Relaxed structures from a DFT study of C on B's site in Al7BN8 (Cm)

They can include metastable forms and reference structures, such as a clean host or a free molecule. Learned potentials proposed many of the starting structures, and made any amorphous part.

A periodic cell (Al105B14CN120, charge -2, atomic moments summing to 0.5 μB), relaxed in r2SCAN with forces of up to 0.13 eV/Å left:
240
Lattice="9.7746 -9.1373 5.2844 -9.7746 -9.1373 -5.2844 4.8652 -9.1373 -10.5552" pbc="T T T"
N -1.493 -20.611 -13.539
N -1.948 -16.755 -13.16
Al -4.912 -16.662 -13.201
Al -0.024 -22.81 -13.142
C -2.76 -18.083 -13.149
Al -0.008 -16.81 -13.136
Al 0.041 -13.715 -13.131
N 0.9 -21.372 -12.257
N 0.545 -18.342 -12.267
N 0.777 -15.261 -12.295
N -4.277 -15.206 -12.277
Al -2.441 -15.193 -12.235
N 3 -21.33 -10.663
N 2.969 -15.235 -10.682
N -1.922 -12.187 -10.679
N 3.091 -24.351 -10.558
Al -4.913 -15.215 -10.553
Al -0.021 -12.192 -10.557
Al 0.117 -21.327 -10.543
Al -0.075 -18.299 -10.49
N 3.106 -18.283 -10.543
N -1.776 -15.223 -10.516
Al 0.103 -15.242 -10.53
N 3.13 -12.192 -10.542
N -1.847 -18.28 -10.147
N 5.414 -25.876 -9.692
Al 2.465 -22.871 -9.652
Al 2.489 -13.679 -9.65
Al 2.488 -10.704 -9.654
N 5.478 -22.818 -9.639
N 0.627 -19.812 -9.621
Al 2.484 -19.779 -9.648
N 5.481 -19.818 -9.635
N 0.622 -16.767 -9.63
Al 2.479 -16.787 -9.649
N -4.285 -16.69 -9.623
N 5.47 -16.732 -9.635
N -4.287 -13.72 -9.632
Al -2.408 -13.73 -9.626
N 0.603 -13.686 -9.637
N 5.49 -13.726 -9.631
N 0.603 -10.694 -9.639
N 5.449 -10.63 -9.645
Al -2.394 -16.691 -9.54
Al 4.927 -22.838 -7.864
Al 0.043 -19.825 -7.861
Al 4.933 -19.789 -7.858
Al 9.82 -19.817 -7.855
Al 4.93 -16.784 -7.856
Al 0.051 -16.732 -7.862
Al 9.807 -16.742 -7.859
Al 0.06 -13.714 -7.857
Al 4.956 -13.704 -7.858
N -6.745 -10.775 -7.856
Al -4.832 -10.676 -7.853
Al 0.072 -10.653 -7.858
Al 4.929 -10.67 -7.878
N 3.011 -22.962 -7.812
N 7.897 -22.709 -7.791
N 7.903 -19.944 -7.798
N 3.022 -19.677 -7.802
N 3.017 -16.888 -7.8
N 7.897 -16.706 -7.802
N -1.854 -13.806 -7.787
Al -4.833 -13.68 -7.845
N 3.035 -13.585 -7.801
N 3.024 -10.791 -7.802
N -1.846 -10.54 -7.795
N 2.978 -7.461 -7.826
N -1.865 -16.549 -7.707
N 7.854 -14.044 -7.736
N 5.665 -9.037 -7.135
N 0.637 -21.332 -6.988
Al 2.473 -21.321 -6.99
N 5.685 -21.317 -7.015
B 7.324 -21.325 -7.002
N 10.41 -21.333 -6.993
N 0.791 -18.28 -7.022
B 2.43 -18.276 -7.006
N 5.522 -18.291 -6.984
Al 7.363 -18.31 -6.974
N 10.565 -18.279 -7.017
N 5.658 -15.267 -7.008
B 7.316 -15.29 -7.013
N -4.081 -15.214 -6.998
B -2.435 -15.225 -6.96
N 0.652 -15.223 -6.988
Al 2.492 -15.233 -6.984
N 10.39 -15.218 -7.01
Al 7.394 -12.358 -6.99
B -7.33 -12.196 -7.004
N -4.25 -12.174 -6.966
Al -2.41 -12.175 -6.96
N 0.825 -12.186 -7.018
B 2.451 -12.185 -7.004
N 5.548 -12.173 -7.001
N -4.053 -9.135 -7.028
B -2.426 -9.136 -7.005
N 0.669 -9.137 -7.001
Al 2.512 -9.131 -6.99
N -6.854 -12.18 -5.544
N 2.958 -18.276 -5.411
N 12.714 -18.276 -5.404
N 7.842 -15.272 -5.367
N -1.918 -15.201 -5.361
N 2.985 -12.186 -5.409
N -1.873 -9.121 -5.413
N 2.961 -6.092 -5.416
N 3.116 -21.325 -5.27
Al 4.994 -21.321 -5.253
Al 0.101 -18.273 -5.264
Al 4.859 -18.286 -5.271
Al 9.88 -18.286 -5.257
Al 14.613 -18.277 -5.282
Al -0.02 -15.219 -5.274
N 3.124 -15.238 -5.256
Al 5.001 -15.246 -5.254
Al 9.738 -15.235 -5.287
N -1.722 -12.184 -5.253
Al 0.145 -12.181 -5.26
Al 4.887 -12.185 -5.285
N -6.603 -9.131 -5.305
Al -4.742 -9.142 -5.27
Al 0.012 -9.133 -5.285
N 3.202 -9.13 -5.282
Al 5.146 -9.111 -5.284
Al 0.117 -6.102 -5.254
N 8.003 -18.297 -5.248
N 8.009 -12.214 -5.246
Al -4.985 -12.123 -5.228
N -1.762 -6.108 -5.248
N 0.589 -19.823 -4.374
Al 2.473 -19.832 -4.384
N 5.488 -19.78 -4.352
Al 7.368 -19.78 -4.351
Al -2.409 -16.772 -4.368
N 5.481 -16.793 -4.35
Al 7.365 -16.807 -4.353
N 0.594 -16.726 -4.364
Al 2.476 -16.725 -4.369
N 10.36 -16.734 -4.367
Al 12.233 -16.711 -4.391
N -4.304 -13.656 -4.355
N 0.631 -13.728 -4.366
Al 2.504 -13.738 -4.375
N 5.487 -13.692 -4.359
Al 7.373 -13.706 -4.351
N 10.363 -13.744 -4.352
Al -2.422 -13.646 -4.354
N -4.169 -10.651 -4.409
Al -2.342 -10.678 -4.388
N 5.488 -10.699 -4.36
N 0.639 -10.628 -4.365
Al 2.533 -10.615 -4.384
Al -7.34 -7.67 -4.436
Al 2.521 -7.655 -4.373
Al -2.403 -7.598 -4.359
N 0.629 -7.645 -4.356
N 0.595 -4.553 -4.365
Al 2.477 -4.545 -4.378
Al 7.379 -10.738 -4.281
N -4.279 -7.596 -4.349
Al -7.296 -10.486 -4.191
Al 0.06 -16.766 -2.584
Al 4.94 -16.753 -2.575
Al 9.841 -16.768 -2.584
Al 0.078 -13.688 -2.598
Al 4.955 -13.725 -2.577
Al 9.822 -13.701 -2.576
Al -4.735 -10.786 -2.64
Al 0.081 -10.666 -2.586
Al 4.955 -10.648 -2.584
Al 0.065 -7.614 -2.578
Al 4.949 -7.611 -2.567
Al 0.054 -4.593 -2.587
N 3.029 -4.479 -2.563
N -1.861 -16.877 -2.524
N 7.924 -16.889 -2.517
N 3.023 -16.631 -2.533
N 3.039 -13.828 -2.533
N -1.822 -13.587 -2.528
N 7.91 -13.609 -2.502
N -1.829 -10.776 -2.528
N 3.042 -10.534 -2.525
N 3.035 -7.746 -2.514
N -1.862 -7.513 -2.515
N -1.867 -4.718 -2.523
N 7.901 -10.868 -2.432
N 0.813 -15.221 -1.762
N 0.785 -3.055 -1.776
N 0.648 -18.279 -1.725
Al 2.497 -18.302 -1.715
Al -2.412 -15.217 -1.727
B 2.447 -15.23 -1.728
N 5.534 -15.243 -1.71
Al 7.377 -15.25 -1.692
N 10.57 -15.231 -1.73
B 12.195 -15.226 -1.724
B -2.408 -12.222 -1.697
N 0.667 -12.181 -1.722
Al 2.506 -12.182 -1.711
N 5.688 -12.193 -1.727
B 7.335 -12.184 -1.688
Al -2.443 -9.161 -1.702
N 0.825 -9.14 -1.736
B 2.454 -9.133 -1.718
N 5.542 -9.134 -1.722
Al 7.385 -9.138 -1.718
B -2.442 -6.114 -1.718
N 0.65 -6.1 -1.719
Al 2.495 -6.087 -1.698
Al -2.384 -3.058 -1.706
N 2.962 -15.229 -0.155
N 7.844 -12.205 -0.08
N 2.98 -9.136 -0.124
Al 4.859 -15.251 0.005
Al 0.099 -15.2 -0.019
Al 0.013 -12.181 -0.002
N 3.124 -12.189 0.024
Al 5.001 -12.192 0.024
Al 9.744 -12.193 0.01
Al 0.119 -9.138 0.015
Al 4.879 -9.13 -0.004
N 7.999 -9.133 0.027
Al 0.008 -6.083 0.005
N 3.116 -6.072 0.037
Al 4.992 -6.066 0.036
Al 0.17 -3.043 0.006
Al 7.36 -13.759 0.926
Al 2.492 -13.691 0.91
N 5.475 -13.746 0.924
Al 2.496 -10.69 0.91
N 5.483 -10.637 0.919
Al 7.367 -10.63 0.916
Al 2.489 -7.575 0.915
N 5.486 -7.631 0.918
Al 2.525 -4.518 0.937
Al 9.831 -10.654 2.693
N 7.911 -10.538 2.757
B 7.328 -9.139 3.558

A periodic cell (Al42B5CN48, charge -2, net moment 1 μB), relaxed in HSE06 with forces of up to 0.17 eV/Å left:
96
Lattice="9.7657 0 0.0055 4.8829 -9.1373 0.0027 -0.0177 0 -10.5579" pbc="T T T"
Al 9.89 -9.109 -10.55
Al 9.728 -6.056 -10.547
N 12.845 -6.041 -10.525
Al 4.764 -2.96 -10.501
N 8.031 -3.028 -10.535
Al 9.923 -3.015 -10.543
N 5.414 -7.561 -9.685
Al 7.298 -7.617 -9.716
Al 12.209 -7.545 -9.657
N 5.582 -1.481 -9.687
Al 7.414 -1.52 -9.675
N 10.333 -7.562 -9.63
N 10.359 -4.565 -9.628
Al 2.484 -4.505 -9.627
N 5.445 -4.487 -9.626
Al 7.333 -4.486 -9.629
N 10.323 -1.459 -9.636
Al 2.454 -1.305 -9.421
N 3.423 -2.33 -8.255
Al 9.75 -7.661 -7.856
N 7.801 -7.611 -7.877
Al 4.836 -7.494 -7.913
Al 9.833 -4.55 -7.854
Al 4.838 -4.479 -7.864
Al 5.04 -1.628 -7.91
Al 9.796 -1.505 -7.869
C 7.002 -8.92 -7.847
N 12.713 -7.526 -7.807
N 2.938 -4.892 -7.753
N 7.924 -4.415 -7.784
N 7.903 -1.637 -7.794
N 5.659 -9.006 -7.144
N 10.508 -6.126 -7.011
B 12.166 -6.15 -7.025
N 5.475 -6.024 -7.014
Al 7.311 -6.027 -6.964
Al 2.51 -3.201 -7
N 5.797 -3.075 -6.971
B 7.356 -3.07 -6.973
N 10.435 -3.011 -7.002
N 5.436 -0.048 -6.984
Al 7.314 -0.017 -6.971
N 12.724 -6.113 -5.396
N 7.899 -3.044 -5.388
Al 5.116 -9.092 -5.297
N 12.946 -9.132 -5.279
Al 4.854 -6.061 -5.284
N 3.134 -3.054 -5.264
Al 5.022 -3.027 -5.257
Al 9.781 -3.032 -5.279
N 7.99 -6.076 -5.244
Al 9.873 -6.101 -5.25
Al 4.83 -0.006 -5.205
N 7.94 -9.12 -4.888
Al 12.281 -7.651 -4.365
N 5.485 -7.542 -4.354
Al 2.496 -4.556 -4.375
N 5.498 -4.574 -4.353
Al 7.376 -4.579 -4.35
N 10.376 -4.541 -4.368
Al 7.418 -1.48 -4.369
N 10.375 -1.531 -4.372
N 10.412 -7.618 -4.344
Al 7.378 -7.542 -4.265
Al 2.503 -1.573 -4.3
N 5.551 -1.512 -4.343
Al 4.956 -7.592 -2.577
Al 9.825 -7.575 -2.579
Al 9.834 -4.554 -2.584
N 3.042 -4.478 -2.563
Al 4.945 -4.524 -2.573
Al 4.956 -1.53 -2.577
Al 9.839 -1.486 -2.588
N 12.803 -7.734 -2.508
N 7.918 -4.653 -2.515
N 3.034 -1.702 -2.478
N 7.926 -1.364 -2.512
N 7.907 -7.391 -2.435
N 10.59 -9.108 -1.752
N 10.566 -3.024 -1.762
N 5.558 -9.111 -1.732
B 12.227 -9.104 -1.727
N 5.695 -6.053 -1.733
B 7.341 -6.059 -1.689
N 10.416 -6.064 -1.708
Al 12.258 -6.068 -1.702
B 2.459 -3.003 -1.691
N 5.531 -3.025 -1.678
Al 7.371 -3.016 -1.684
Al 2.522 -0.005 -1.723
N 2.914 -3.037 -0.228
N 12.756 -9.088 -0.144
N 7.841 -6.029 -0.117
Al 4.878 -9.096 -0.017
N 8.043 -9.104 -0.001
Al 4.969 -6.01 0.003

A periodic cell (Al42B5CN48, charge -2, net moment 1 μB), relaxed in DD-RSH-CAM with forces of up to 0.13 eV/Å left:
96
Lattice="9.7657 0 0.0055 4.8829 -9.1373 0.0027 -0.0177 0 -10.5579" pbc="T T T"
Al 9.888 -9.11 -10.548
Al 9.727 -6.055 -10.548
N 12.844 -6.045 -10.527
Al 4.765 -2.961 -10.503
N 8.024 -3.028 -10.533
Al 9.916 -3.016 -10.543
N 5.415 -7.563 -9.687
Al 7.297 -7.614 -9.714
Al 12.209 -7.546 -9.657
N 5.582 -1.483 -9.687
Al 7.413 -1.518 -9.676
N 10.334 -7.562 -9.63
N 10.356 -4.563 -9.627
Al 2.481 -4.51 -9.632
N 5.444 -4.489 -9.63
Al 7.332 -4.491 -9.631
N 10.329 -1.463 -9.638
Al 2.461 -1.307 -9.422
N 3.42 -2.323 -8.247
Al 9.747 -7.658 -7.857
N 7.793 -7.608 -7.88
Al 4.833 -7.495 -7.916
Al 4.843 -4.484 -7.866
Al 9.829 -4.549 -7.853
Al 5.037 -1.628 -7.912
Al 9.79 -1.501 -7.875
C 6.995 -8.917 -7.844
N 12.711 -7.521 -7.808
N 2.94 -4.882 -7.756
N 7.921 -4.414 -7.785
N 7.899 -1.636 -7.795
N 5.651 -9.003 -7.145
N 10.51 -6.124 -7.013
B 12.17 -6.141 -7.028
N 5.477 -6.027 -7.015
Al 7.312 -6.027 -6.965
Al 2.51 -3.198 -7
N 5.791 -3.075 -6.972
B 7.349 -3.071 -6.971
N 10.433 -3.007 -7.008
N 5.438 -0.045 -6.984
Al 7.316 -0.013 -6.974
N 12.729 -6.113 -5.395
N 7.904 -3.042 -5.388
Al 5.109 -9.09 -5.296
N 12.938 -9.129 -5.278
Al 4.857 -6.063 -5.285
Al 9.873 -6.097 -5.253
N 3.136 -3.054 -5.262
Al 5.025 -3.029 -5.254
Al 9.785 -3.031 -5.282
N 7.988 -6.078 -5.243
Al 4.835 -0.006 -5.199
N 7.955 -9.12 -4.859
Al 12.278 -7.646 -4.364
N 5.485 -7.544 -4.351
Al 2.495 -4.556 -4.377
N 5.5 -4.576 -4.353
Al 7.377 -4.578 -4.354
N 10.376 -4.54 -4.367
Al 7.416 -1.48 -4.371
N 10.376 -1.529 -4.373
N 10.413 -7.612 -4.345
Al 7.379 -7.545 -4.262
Al 2.506 -1.572 -4.295
N 5.551 -1.514 -4.34
Al 4.958 -7.596 -2.574
Al 9.828 -7.575 -2.58
Al 9.836 -4.555 -2.582
N 3.045 -4.485 -2.57
Al 4.947 -4.526 -2.574
Al 4.956 -1.531 -2.575
Al 9.839 -1.486 -2.589
N 12.806 -7.733 -2.508
N 7.92 -4.652 -2.519
N 3.032 -1.705 -2.477
N 7.926 -1.368 -2.515
N 7.908 -7.392 -2.437
N 10.565 -3.023 -1.759
N 5.56 -9.115 -1.73
N 10.589 -9.109 -1.749
B 12.227 -9.104 -1.728
N 5.696 -6.054 -1.733
B 7.343 -6.061 -1.69
N 10.417 -6.066 -1.707
Al 12.258 -6.068 -1.703
B 2.46 -3.004 -1.687
N 5.532 -3.026 -1.68
Al 7.371 -3.018 -1.685
Al 2.523 -0.006 -1.721
N 2.918 -3.046 -0.228
N 12.756 -9.089 -0.145
N 7.842 -6.031 -0.119
Al 4.877 -9.098 -0.016
N 8.04 -9.101 0.001
Al 4.968 -6.014 0.002

A periodic cell (Al42B5CN48, charge -2, atomic moments summing to 0.5 μB), relaxed in HSE06 with forces of up to 0.13 eV/Å left:
96
Lattice="9.7657 0 0.0055 4.8829 -9.1373 0.0027 -0.0177 0 -10.5579" pbc="T T T"
Al 4.951 -6.011 -10.554
Al 9.89 -9.111 -10.549
Al 9.727 -6.055 -10.547
N 12.845 -6.042 -10.524
Al 4.765 -2.96 -10.501
N 8.032 -3.028 -10.534
Al 9.924 -3.016 -10.543
N 5.415 -7.562 -9.683
Al 7.298 -7.616 -9.717
Al 12.209 -7.546 -9.657
N 5.583 -1.483 -9.686
Al 7.416 -1.52 -9.674
N 10.333 -7.562 -9.632
N 10.359 -4.566 -9.628
Al 2.484 -4.504 -9.626
N 5.445 -4.487 -9.627
Al 7.333 -4.486 -9.628
N 10.325 -1.459 -9.637
Al 2.456 -1.305 -9.42
N 3.423 -2.328 -8.253
Al 9.749 -7.66 -7.857
N 7.8 -7.61 -7.879
Al 4.836 -7.494 -7.911
Al 9.833 -4.55 -7.854
Al 4.838 -4.478 -7.864
Al 5.04 -1.626 -7.91
Al 9.798 -1.505 -7.869
C 7.003 -8.92 -7.847
N 12.713 -7.527 -7.807
N 2.938 -4.891 -7.752
N 7.925 -4.415 -7.784
N 7.905 -1.637 -7.793
N 5.66 -9.007 -7.142
B 12.166 -6.151 -7.025
N 10.507 -6.125 -7.011
N 5.475 -6.024 -7.014
Al 7.311 -6.026 -6.964
Al 2.51 -3.2 -6.999
N 5.796 -3.074 -6.972
B 7.355 -3.069 -6.974
N 10.435 -3.011 -7.001
N 5.438 -0.046 -6.985
Al 7.316 -0.017 -6.97
N 12.722 -6.113 -5.396
N 7.897 -3.044 -5.388
Al 5.118 -9.092 -5.296
N 12.948 -9.132 -5.277
Al 4.852 -6.06 -5.284
Al 9.871 -6.102 -5.25
N 3.133 -3.053 -5.263
Al 5.021 -3.027 -5.258
Al 9.779 -3.033 -5.279
N 7.988 -6.076 -5.243
Al 4.828 -0.005 -5.207
N 7.939 -9.119 -4.892
Al 12.281 -7.651 -4.364
N 5.485 -7.541 -4.354
Al 2.495 -4.556 -4.375
N 5.497 -4.573 -4.354
N 10.375 -4.542 -4.369
Al 7.418 -1.48 -4.368
N 10.375 -1.532 -4.372
N 10.413 -7.619 -4.346
Al 7.378 -7.543 -4.264
Al 7.375 -4.577 -4.349
Al 2.504 -1.572 -4.299
N 5.551 -1.51 -4.346
Al 4.955 -7.592 -2.577
Al 9.824 -7.577 -2.581
Al 9.834 -4.555 -2.583
N 3.042 -4.479 -2.565
Al 4.945 -4.524 -2.574
Al 4.956 -1.53 -2.579
Al 9.84 -1.487 -2.588
N 12.803 -7.735 -2.508
N 7.918 -4.653 -2.515
N 3.035 -1.701 -2.478
N 7.927 -1.364 -2.512
N 7.907 -7.391 -2.433
N 10.589 -9.11 -1.752
N 10.566 -3.025 -1.762
N 5.557 -9.111 -1.732
B 12.226 -9.105 -1.727
N 5.694 -6.053 -1.733
B 7.341 -6.058 -1.688
N 10.416 -6.066 -1.708
Al 12.258 -6.068 -1.701
B 2.46 -3.004 -1.693
N 5.53 -3.025 -1.68
Al 7.37 -3.015 -1.683
Al 2.521 -0.005 -1.722
N 2.916 -3.038 -0.23
N 12.756 -9.09 -0.145
N 7.84 -6.028 -0.117
Al 4.878 -9.096 -0.017
N 8.043 -9.105 0

A periodic cell (Al42B5CN48, charge -3), relaxed in HSE06 with forces of up to 0.11 eV/Å left:
96
Lattice="9.7657 0 0.0055 4.8829 -9.1373 0.0027 -0.0177 0 -10.5579" pbc="T T T"
Al -0.003 -0.008 -10.552
N 8.056 -9.135 -10.543
Al 9.631 -6.157 -10.457
Al 5.077 -6.089 -10.528
N 12.94 -6.07 -10.509
N 7.968 -3.075 -10.519
Al 9.84 -3.111 -10.545
Al 4.844 -3.034 -10.527
Al 5.029 -0.002 -10.533
N 10.495 -7.63 -9.669
Al 12.325 -7.581 -9.65
N 10.263 -1.566 -9.685
N 5.469 -7.642 -9.616
Al 2.473 -4.596 -9.613
Al 7.389 -4.618 -9.605
N 10.355 -4.622 -9.62
N 5.491 -4.533 -9.613
Al 7.363 -1.564 -9.644
N 5.492 -1.542 -9.616
Al 2.379 -1.428 -9.606
Al 7.36 -7.885 -9.3
N 8.366 -6.657 -8.329
Al 9.926 -7.48 -7.899
Al 9.735 -4.628 -7.861
Al 9.752 -1.582 -7.896
C 2.17 -0.181 -7.894
Al 4.931 -7.618 -7.847
N 12.803 -7.46 -7.768
N 3.066 -4.706 -7.761
Al 4.971 -4.555 -7.839
N 7.842 -1.582 -7.788
N 3.006 -1.531 -7.831
Al 4.895 -1.45 -7.837
N 7.84 -4.202 -7.724
N 0.771 -0.082 -7.124
N 10.346 -9.05 -6.96
Al 12.226 -9.087 -6.954
N 5.575 -6.098 -6.995
N 10.694 -6.034 -6.955
B 12.256 -6.039 -6.96
Al 7.416 -5.908 -7.001
Al 2.463 -3.076 -6.959
N 10.384 -3.077 -7.006
N 5.657 -2.985 -6.995
B 7.304 -2.949 -7.017
N 12.803 -6.068 -5.364
N 7.868 -2.986 -5.378
N 12.959 -9.112 -5.255
Al 4.918 -6.076 -5.271
N 8.037 -6.059 -5.261
Al 9.761 -3.042 -5.276
Al 0.253 -0.008 -5.299
Al 9.729 -9.102 -5.187
Al 9.928 -6.081 -5.242
N 3.12 -3.038 -5.22
Al 5.001 -3.004 -5.245
N 7.973 -9.127 -4.818
N 5.508 -7.573 -4.355
N 5.511 -4.563 -4.361
Al 7.397 -4.544 -4.377
N 10.452 -7.594 -4.321
Al 12.318 -7.626 -4.346
Al 7.401 -7.531 -4.282
Al 2.51 -4.535 -4.334
N 10.398 -4.533 -4.338
N 10.38 -1.559 -4.334
N 5.55 -1.492 -4.334
Al 7.418 -1.457 -4.346
Al 2.506 -1.57 -4.245
Al 4.971 -7.616 -2.573
Al 9.85 -7.573 -2.554
N 7.94 -4.61 -2.578
Al 9.842 -4.584 -2.556
Al 4.961 -4.549 -2.573
Al 4.953 -1.526 -2.568
Al 9.856 -1.511 -2.552
N 12.824 -7.738 -2.489
N 7.929 -7.389 -2.467
N 3.05 -4.46 -2.502
N 7.939 -1.368 -2.49
N 3.036 -1.714 -2.416
N 5.694 -6.076 -1.758
N 5.578 -9.126 -1.714
Al 7.427 -9.092 -1.692
N 10.61 -9.133 -1.738
B 12.245 -9.135 -1.709
B 7.357 -6.088 -1.689
N 10.426 -6.081 -1.65
Al 12.269 -6.087 -1.654
N 10.592 -3.054 -1.72
B 2.474 -3.028 -1.652
N 5.541 -3.038 -1.696
Al 7.384 -3.04 -1.691
N 7.809 -6.024 -0.253
N 2.961 -3.052 -0.1
N 7.892 -0.011 -0.137

A periodic cell (Al42B5CN48, charge -2, atomic moments summing to 0.5 μB), relaxed in DD-RSH-CAM:
96
Lattice="9.7657 0 0.0055 4.8829 -9.1373 0.0027 -0.0177 0 -10.5579" pbc="T T T"
Al 9.887 -9.11 -10.548
Al 9.727 -6.054 -10.548
N 12.845 -6.047 -10.527
Al 4.764 -2.961 -10.503
N 8.025 -3.027 -10.533
Al 9.917 -3.015 -10.543
N 5.417 -7.563 -9.687
Al 7.299 -7.61 -9.716
Al 12.208 -7.547 -9.657
N 5.581 -1.483 -9.687
Al 7.412 -1.518 -9.675
N 10.333 -7.562 -9.63
N 10.357 -4.563 -9.626
Al 2.481 -4.511 -9.632
N 5.446 -4.489 -9.63
Al 7.332 -4.489 -9.631
N 10.331 -1.463 -9.637
Al 2.46 -1.302 -9.417
N 3.417 -2.32 -8.245
Al 9.746 -7.657 -7.856
N 7.794 -7.608 -7.881
Al 4.833 -7.496 -7.915
Al 4.843 -4.485 -7.867
Al 9.828 -4.549 -7.853
Al 5.034 -1.626 -7.91
Al 9.791 -1.502 -7.873
C 7 -8.921 -7.838
N 12.711 -7.521 -7.807
N 2.942 -4.883 -7.757
N 7.921 -4.413 -7.785
N 7.9 -1.638 -7.794
N 5.652 -9.004 -7.144
N 10.512 -6.123 -7.013
B 12.17 -6.143 -7.028
N 5.477 -6.028 -7.015
Al 7.312 -6.027 -6.965
Al 2.509 -3.198 -6.999
N 5.791 -3.074 -6.973
B 7.35 -3.07 -6.971
N 10.433 -3.008 -7.007
N 5.439 -0.044 -6.984
Al 7.317 -0.014 -6.973
N 12.728 -6.113 -5.397
N 7.903 -3.042 -5.389
Al 5.111 -9.09 -5.296
N 12.941 -9.129 -5.277
Al 4.856 -6.063 -5.286
Al 9.873 -6.098 -5.253
N 3.137 -3.054 -5.261
Al 5.025 -3.028 -5.255
Al 9.783 -3.031 -5.282
N 7.989 -6.079 -5.243
Al 4.833 -0.006 -5.201
N 7.952 -9.12 -4.866
Al 12.278 -7.647 -4.365
N 5.485 -7.544 -4.351
Al 2.494 -4.556 -4.377
N 5.499 -4.576 -4.353
Al 7.376 -4.579 -4.355
N 10.376 -4.54 -4.367
Al 7.415 -1.479 -4.371
N 10.377 -1.53 -4.372
N 10.412 -7.613 -4.346
Al 7.378 -7.546 -4.264
Al 2.506 -1.572 -4.297
N 5.551 -1.513 -4.34
Al 4.957 -7.596 -2.574
Al 9.827 -7.576 -2.581
Al 9.835 -4.555 -2.582
N 3.044 -4.483 -2.568
Al 4.946 -4.526 -2.574
Al 4.954 -1.531 -2.576
Al 9.838 -1.487 -2.589
N 12.805 -7.735 -2.508
N 7.919 -4.653 -2.519
N 3.032 -1.706 -2.477
N 7.926 -1.367 -2.514
N 7.908 -7.391 -2.436
N 10.567 -3.024 -1.758
N 5.56 -9.115 -1.731
N 10.591 -9.109 -1.749
B 12.228 -9.105 -1.729
N 5.697 -6.054 -1.734
B 7.344 -6.06 -1.691
N 10.417 -6.066 -1.708
Al 12.258 -6.069 -1.703
B 2.461 -3.006 -1.688
N 5.533 -3.026 -1.68
Al 7.371 -3.018 -1.685
Al 2.522 -0.007 -1.72
N 2.92 -3.046 -0.227
N 12.757 -9.09 -0.146
N 7.843 -6.028 -0.122
Al 4.878 -9.098 -0.016
N 8.039 -9.101 0.002
Al 4.968 -6.014 0.002

A periodic cell (Al42B5CN48, charge -3), relaxed in DD-RSH-CAM with forces of up to 0.17 eV/Å left:
96
Lattice="9.7657 0 0.0055 4.8829 -9.1373 0.0027 -0.0177 0 -10.5579" pbc="T T T"
Al -0.005 -0.007 -10.552
N 8.053 -9.136 -10.538
Al 9.633 -6.153 -10.46
Al 5.071 -6.091 -10.526
N 12.935 -6.072 -10.51
N 7.967 -3.07 -10.52
Al 9.839 -3.108 -10.546
Al 4.845 -3.034 -10.527
Al 5.025 -0.002 -10.532
N 10.489 -7.629 -9.668
Al 12.316 -7.58 -9.654
N 10.264 -1.567 -9.687
N 5.471 -7.641 -9.614
Al 2.47 -4.597 -9.618
Al 7.384 -4.611 -9.612
N 10.353 -4.619 -9.618
N 5.488 -4.535 -9.612
Al 7.358 -1.563 -9.645
N 5.489 -1.541 -9.614
Al 2.378 -1.431 -9.606
Al 7.358 -7.893 -9.291
N 8.36 -6.674 -8.32
Al 9.925 -7.479 -7.897
Al 9.739 -4.622 -7.86
Al 9.748 -1.583 -7.899
C 2.165 -0.188 -7.888
Al 4.926 -7.618 -7.849
N 12.8 -7.463 -7.772
N 3.063 -4.707 -7.764
Al 4.968 -4.559 -7.84
N 7.841 -1.587 -7.791
N 3.004 -1.538 -7.836
Al 4.893 -1.453 -7.835
N 7.843 -4.207 -7.73
N 0.76 -0.086 -7.129
N 10.346 -9.053 -6.959
Al 12.225 -9.091 -6.957
N 5.576 -6.1 -6.996
N 10.692 -6.034 -6.954
B 12.253 -6.039 -6.961
Al 7.418 -5.909 -7.004
Al 2.462 -3.077 -6.96
N 10.386 -3.073 -7.005
N 5.658 -2.99 -6.995
B 7.306 -2.956 -7.021
N 12.806 -6.067 -5.367
N 7.872 -2.987 -5.38
N 12.953 -9.112 -5.257
Al 4.921 -6.077 -5.271
N 8.038 -6.059 -5.26
Al 9.764 -3.039 -5.276
Al 0.247 -0.008 -5.299
Al 9.734 -9.102 -5.182
Al 9.928 -6.078 -5.24
N 3.122 -3.035 -5.221
Al 5.003 -3.007 -5.244
N 7.986 -9.124 -4.802
N 5.512 -7.575 -4.355
N 5.513 -4.564 -4.359
Al 7.398 -4.545 -4.377
N 10.452 -7.59 -4.318
Al 12.315 -7.626 -4.348
Al 7.405 -7.532 -4.278
Al 2.512 -4.532 -4.336
N 10.401 -4.531 -4.338
N 10.384 -1.555 -4.334
N 5.55 -1.496 -4.331
Al 7.416 -1.459 -4.349
Al 2.51 -1.565 -4.243
Al 4.972 -7.616 -2.573
Al 9.851 -7.57 -2.552
N 7.943 -4.605 -2.578
Al 9.844 -4.581 -2.557
Al 4.964 -4.55 -2.571
Al 4.955 -1.527 -2.567
Al 9.857 -1.508 -2.553
N 12.825 -7.737 -2.493
N 7.93 -7.388 -2.464
N 3.054 -4.46 -2.506
N 7.94 -1.367 -2.494
N 3.037 -1.712 -2.417
N 5.697 -6.077 -1.753
N 5.578 -9.124 -1.713
Al 7.425 -9.09 -1.686
N 10.61 -9.133 -1.736
B 12.245 -9.135 -1.71
B 7.361 -6.088 -1.682
N 10.429 -6.078 -1.653
Al 12.27 -6.085 -1.657
N 10.593 -3.051 -1.72
B 2.475 -3.025 -1.653
N 5.544 -3.038 -1.695
Al 7.385 -3.039 -1.692
N 7.818 -6.015 -0.251
N 2.963 -3.055 -0.104
N 7.892 -0.009 -0.137
